monoclinic HfO₂ (space group P2₁/c), substitutional As impurity at the Hf site (AsHf), total spin moment of 0 μB in the -3 charge state and 1 μB in the -4 charge state by r2SCAN meta-GGA (remark: one charge is never the lowest (negative U); the same atoms are lower as another defect; a lower electronic state was found; it has rearranged away from the named sites; one vibration describes it poorly; one charge would lose its carrier to a band; from an extrapolated curve; such barriers missed their lab check, and real ones can be far lower) -> Marcus-theory energy barrier to electron capture, initial charge -3 0.82 eV